Computed values

Q: What does PBEsol give for Ga2AlPAs2 (Imm2) (-2% equibiaxial strain in (010))?
A: The energy relative to the unstrained cell is 9.120 meV/atom and the mean in-plane stress, positive in tension is -3.300 GPa.